DFT results

Crystal	Space group	Case	Functional	Remark	Result
monoclinic BaSr₃Sc₂Ga₂O₁₀	P2₁	-	a fit to the RPA's screening (on r2SCAN's bands)	-	screening parameter μ 1.37 Å⁻¹
orthorhombic Zn₂GaO₂N	Cmc2₁	-	r2SCAN	-	lattice thermal conductivity along the a axis at room temperature from the Boltzmann transport equation with r2SCAN 33.18 W/mK; κ_lat,b (300 K, BTE, r2SCAN) 37.37 W/mK; lattice contribution to the c-axis thermal conductivity at room temperature from Boltzmann transport theory at the r2SCAN level 40.19 W/mK; phonon MFP at 50% of cumulative κ_L at room temperature from the Boltzmann transport equation with r2SCAN 208.5 nm; mean κ_lat at room temperature with no phonon–isotope scattering (r2SCAN phonon BTE) 39.02 W/mK; four-phonon (4ph) share of scattering among the phonons responsible for heat transport at room temperature from the Peierls–Boltzmann equation in r2SCAN 7.4 %
Pd2TiO6	Pnnm	-	r2SCAN+U	-	ΔE_f -1.44 eV atom⁻¹
orthorhombic Rb₂MgGeO₄	Pca2₁	-	HSE06	-	theoretical minimum vertical gap between the valence and conduction bands 5.26 eV; D_calc 4.12 g/cm3; decomposition energy (negative if stable) -11 meV/atom
cubic Mg₇ZnO₈	Fm-3m	temperature: 300	r2SCAN	-	lattice contribution to the thermal conductivity at room temperature, maximized over direction (Boltzmann equation, r2SCAN functional) 21.31 W/mK; mean κ_lat at room temperature with no phonon–isotope scattering (r2SCAN phonon BTE) 22.65 W/mK; four-phonon (4ph) share of scattering among the phonons responsible for heat transport at room temperature from the Peierls–Boltzmann equation in r2SCAN 7.0 %; phonon MFP at 50% of cumulative κ_L at room temperature from the Boltzmann transport equation with r2SCAN 51.1 nm; lattice thermal conductivity along the a axis at room temperature from the Boltzmann transport equation with r2SCAN 21.31 W/mK; κ_lat,b (300 K, BTE, r2SCAN) 21.31 W/mK
H-type lanthanum disilicate	P-1	-	r2SCAN0	without LO-TO splitting	highest optical phonon frequency at Γ 1066 cm^-1
rhombohedral TlBiHfTiO₆	R3m	-	HSE06	-	theoretical minimum vertical gap between the valence and conduction bands 3.06 eV; theoretical E_gap with SO coupling 2.78 eV
cubic LiRaN	P2₁3	-	r2SCAN+rVV10	-	bulk modulus B 43 GPa